DFT results

1. V$_{3}$P (Pm-3n), neutral vanadium-site vacancy (v$_{\mathrm{V}}$), simulation box of 32 atoms: r2SCAN (remark: doubtful: the average over energy may be far from the value at the Fermi level itself, and can even change the other way) mean density of states in a window of roughly ±0.4 eV centred on E$_{F}$ 0.673 states/eV per atom
2. Zr2Sn3MoSe12 (P312): rev-vdW-DF2 calculated band gap 0.00 eV
3. YNiGe (Pnma), yttrium-site tantalum (Ta$_{\mathrm{Y}}$), 1 of 8 replaced: r2SCAN energy of substitution 1.86 eV
4. MgTiIrPt (I-4m2), (100) face, 10.3 Å thick: PBEsol specific surface energy 2.18 J m⁻²